First-principles data

Compound; System; Theory; Remark; Result
the gas-phase dissociative electron attachment e⁻ + BMe2(OH2) → BMe2⁻ + H2O; -; CCSD(T)//ωB97X-D3(BJ); not checked against measurements; thermochemical onset at 0 K 0.02 eV
amorphous InGaZnO4; "O atom (neighbours Ga at 1.86 Å (which has 5 O), In at 2.09 Å (5 O), In at 2.12 Å (5 O); 3.39 Å from the defect) at an O vacancy holding one H (charge -1; as H on metal; the missing O was bonded to 3 In and 1 Zn; nearest metals Zn at 1.6 Å, In at 2.0 Å, In at 2.3 Å, In at 2.5 Å and Ga at 3.6 Å)"; r2SCAN meta-GGA; "not checked against measurements; a learned potential made the glass; metals trap two of the electrons, and in HSE06 such forms are almost never as stable as charge +1; without the cell's charged background, about 0.2 eV higher per unit of positive charge; with the core hole its sign may differ"; "O 1s binding energy shift in the initial-state approximation, relative to the O mean in the pristine film -0.31 eV; initial-state O 1s core-level binding energy shift relative to the same atom in the defect-free structure -0.56 eV"
a-SiO₂ with OH coverage of 4.1 nm⁻²; "surface O atom (bonded to H and Si, and to Al of the adsorbate; donating an H bond to O; 0.1 Å below the adsorbate-free surface's top heavy atom) beside intact adsorbed AlMe2Cl, coverage 0.69 per nm²"; r²SCAN+rVV10; "one small patch, and a learned potential made the glass; the surface is metastable, as it has a lower form"; "O–H bond length 1.02 Å; O–Si bond length 1.64 Å; O–Al bond length to the adsorbate 1.93 Å; H-bond distance between its own H and the accepting O atom 1.50 Å"
Cl2 adsorbed on amorphous HfO2 with 6.7 OH per nm²; coverage 0.84 per nm², intact; RPBE-D3//r²SCAN+rVV10; "not checked against measurements; one small patch, and a learned potential made the glass"; ΔE_ads (negative means binding) -0.52 eV
t-HfO₂:Al (P42/nmc) with 6.25% Al on the cation sublattice and 1.56% charge-compensating V_O on the O sublattice; clamped to the polar phase's (001) plane at +1% biaxial strain, in its own lowest orientation, one quasi-random Hf30Al2O63 cell; DFT (PBEsol); "not checked against measurements; the tetragonal cell is distorted, and is tetragonal only on average"; "min(apc, bpc, cpc) 5.023 Å; middle pseudocubic lattice parameter 5.048 Å; maximum pseudocubic lattice parameter 5.271 Å"
H:Si₀.₅Ge₀.₅(100)-(2×1) with both atoms of every dimer singly H-terminated; Cl atom (bonded to Ge of the surface) of reacted Cl2 (split into Cl (on Ge) and Cl (on Si)), coverage 0.82 per nm²; r²SCAN ΔSCF on r²SCAN+rVV10 geometries; "not checked against measurements; one random arrangement of the alloy; other products may be lower"; "ΔBE(Cl 2p3/2) vs. Cl bonded to Cl in Cl₂(g) -4.66 eV; Cl 2p3/2 initial-state shift vs Cl bound to Cl in gaseous Cl₂ -2.02 eV; ΔBE_final-state(Cl 2p3/2) relative to Cl bonded to Cl in Cl₂(g) -2.64 eV"
third intermediate in the aqueous cleavage of the Si-O bond of SiF3-OSiH3 (a cluster model of SiO2) by NH3; "3 further explicit waters, etchant at 1 mol/L, associative path; at this point: adduct"; ωB97M-V/SMD//B3LYP-D4; -; "Si-O Wiberg bond order (bond to the leaving group) 0.37; IAO charge on the central Si atom 1.94 e; intrinsic atomic orbital (IAO) charge of the departing oxygen -0.85 e; bond order (Wiberg) of the new Si–N linkage 0.45"
bare Mo(110); "tetrakis(dimethylamido)hafnium adsorbed on a full inhibitor layer of acetic acid (bound by AcOH → C2H3O* + O* + ½ H2; 3.9 per nm²), less one molecule per cell,, 1.54 nm² cell, gas at 10 Pa"; transition-state theory on optB88-vdW//r²SCAN+rVV10; "not checked against measurements; with estimated vibrations"; log₁₀ of the equilibrium fractional surface coverage of the undissociated molecule at 250 °C, reactions excluded -2.0
otherwise clean (2×1)-Si(001) with a lone Ga atom right below the active site; reaction Cl* + H* → HCl(g) (recombinative desorption) at the two atoms of one dimer (Si-Cl and Si-H), 2.36 nm² cell; r²SCAN+rVV10; -; change in zero-point energy on reaction to the separated products -0.08 eV
C2H6 adsorbed on Al/Co-terminated CoAl(110); -; optB88-vdW//rev-vdW-DF2; the same calculation in rev-vdW-DF2 missed its lab check; "binding energy to the surface (negative if bound) -0.27 eV; formation energy referenced to gas-phase CH₄ and H₂ 0.44 eV"
the gas-phase ligand exchange CoCp2 + AlCl3 → CoCpCl + AlCpCl2; -; ωB97X-D3(BJ); -; "d(Co–Cl) of the new bond in the first product 2.13 Å; Mayer bond order of the new Co-Cl bond in the first product 1.04; net atomic charge of Co in the first product by Hirshfeld partitioning 0.32 e; new Al–C bond length in the second product 2.19 Å; Al–C Mayer bond order in the second product (new bond) 2.18; Hirshfeld partial charge q(Al) in the second product 0.46 e"
reaction Ru(acac)2(CO)2* → Ru(acac)2(CO)* + CO* on Ru(0001) precovered with 1.9 acac per nm²; 1.59 nm² cell, acac: acetylacetonate; r²SCAN+rVV10//rev-vdW-DF2; "the same calculation in rev-vdW-DF2 missed its lab check on clean surfaces' barriers; the saddle has no imaginary mode on a rigid slab; any barrier to entering the layer is left out"; transition-state energy referenced to the vapor-phase reactant -2.34 eV